Computed values

HfMn (Pm-3m, no. 221) was studied in r²SCAN, where its density ρ equals 10.86 g cm⁻³, its E_compound − E_competing phases equals 142 meV per atom, its cohesive energy E_c equals 4.80 eV atom⁻¹ and its DOS at E_F equals 1.65 per eV per atom. Within r²SCAN, the (11-20) facet of ScGa3S6 (P31, no. 144) is found to have a surface energy per unit area of 0.5 J m-2. The (0001) facet of NiPtSe2Br2 (P-3m1, no. 164) was studied in r2SCAN+rVV10, where its surface energy per unit area equals 0.1 J m-2. Within r2SCAN, with independent particles, ordered Hf0.5Ti0.5Os (Fm-3m, no. 225) is found to have an imaginary part of the film's refractive index at 365 nm of 3.62 and an index of refraction of the film at 365 nm of 3.13.